Simulation summary

* Zr6AlN (#148): HSE06 (remark: without LO-TO splitting) top optical phonon 537 cm-1
* ZrNbCSi (P-3m1): PBEsol (remark: without LO-TO splitting) top optical phonon 610 cm-1
* MoCo5 (#65): PBEsol (remark: without LO-TO splitting) top optical phonon 272 cm-1
* chalcopyrite LiInSe2: r²SCAN+D3(BJ)-ATM (remark: without LO-TO splitting) top optical phonon 358 cm-1